rVV10 run on CaMgSbI, sheet finished: ionization potential = 5.2 eV
r2SCAN+rVV10+SOC run on PbAt2, sheet, double layer, interlayer rotation 180°, At at the Pb top site finished: ionization potential = 5.2 eV
mTASK run on Sc2Se3, sheet finished: ionization potential = 6.9 eV
HISS run on NiO2, sheet finished: ionization potential = 10.6 eV
HSE06 run on NpO2F2, sheet, parallel bilayer, O-on-F stacking finished: ionization potential = 9.6 eV
rVV10 run on PbZnSeTe, sheet, two layers, turned 180°, Se over a hollow (remark: doubtful) finished: ionization potential = 5.4 eV
sX-LDA run on Te2As2S, sheet, parallel bilayer, Te-on-As stacking finished: ionization potential = 5.2 eV
PBEsol run on Sb2S2Te, sheet, parallel-stacked bilayer, S on top of S finished: ionization potential = 5.7 eV